Formula; Symmetry; Case; Theory; Remark; Result
Sc3CrN; Pm-3m; -; r²SCAN; not the ground state; "electronic DOS in a window of about ±0.2 eV centered on the Fermi energy 0.530 states/eV per atom; spin polarization ratio near the Fermi energy -34.39 %; arithmetic mean of the Voigt and Reuss shear moduli 69.60 GPa; polycrystalline Young's modulus (Hill) 170.3 GPa; elastic constant C11 186.1 GPa; elastic constant C12 61.06 GPa"
Mg3Au4Ga; #123; -; rMS-RPBEl; -; electronic DOS in a window of about ±0.2 eV centered on the Fermi energy 0.280 states/eV per atom
V3Mo3Si2; #155; +5.4% [1-100]/[0001] shear strain; vdW-DF3-opt1; -; electronic DOS in a window of about ±0.2 eV centered on the Fermi energy 0.411 states/eV per atom
ZrPdAuIn; F-43m; +2% biaxial strain in the (111) plane, other dimensions held; vdW-DF-C09; -; "electronic DOS in a window of about ±0.2 eV centered on the Fermi energy 0.461 states/eV per atom; mean carrier speed at the Fermi energy 5.650 10⁵ m/s"
AuRh7; Fm-3m; -; LDA; -; electronic DOS in a window of about ±0.2 eV centered on the Fermi energy 1.665 states/eV per atom
Pd2CuGa; #123; biaxially strained by +1.6% in the (001) plane; LDA; -; "electronic DOS in a window of about ±0.2 eV centered on the Fermi energy 0.201 states/eV per atom; mean carrier speed at the Fermi energy 6.266 10⁵ m/s"
B2 RhHf; -; -; r²SCAN+SOC; -; electronic DOS in a window of about ±0.2 eV centered on the Fermi energy 0.865 states/eV per atom
Sn2Mg2SeTe3; #166; -; r²SCAN; -; electronic DOS in a window of about ±0.2 eV centered on the Fermi energy 0.029 states/eV per atom
Ti3Ta3C4; P3m1; -; LDA; -; electronic DOS in a window of about ±0.2 eV centered on the Fermi energy 0.644 states/eV per atom
InBi; #123; -; r²SCAN; -; electronic DOS in a window of about ±0.2 eV centered on the Fermi energy 0.555 states/eV per atom
Ni2Ge; #194; -1.6% axial strain in the [11-20] direction; LDA; -; electronic DOS in a window of about ±0.2 eV centered on the Fermi energy 0.617 states/eV per atom
CuAg2In2; #164; -; r²SCAN; -; electronic DOS in a window of about ±0.2 eV centered on the Fermi energy 0.232 states/eV per atom
HfFe4Zn2Ge; #123; -; vdW-DF2; doubtful: it relaxed to a cell whose proportions differ from the given one's by over 8%; "electronic DOS in a window of about ±0.2 eV centered on the Fermi energy 1.105 states/eV per atom; spin polarization ratio near the Fermi energy -63.95 %; maximum spin magnetic moment on a single atom 1.007 Bohr magnetons"
Pd3Ge; #194; -; vdW-DF-cx; -; electronic DOS in a window of about ±0.2 eV centered on the Fermi energy 0.347 states/eV per atom
CoFe5; Amm2; +1.6% uniaxial strain along [100]; HSE06; -; "electronic DOS in a window of about ±0.2 eV centered on the Fermi energy 0.420 states/eV per atom; spin polarization ratio near the Fermi energy -52.02 %; maximum spin magnetic moment on a single atom 2.946 Bohr magnetons"
IrCo; #221; keeping the IrAl lattice; LDA; -; "electronic DOS in a window of about ±0.2 eV centered on the Fermi energy 2.266 states/eV per atom; mean carrier speed at the Fermi energy 2.462 10⁵ m/s; spin polarization ratio near the Fermi energy -28.29 %; maximum spin magnetic moment on a single atom 1.559 Bohr magnetons"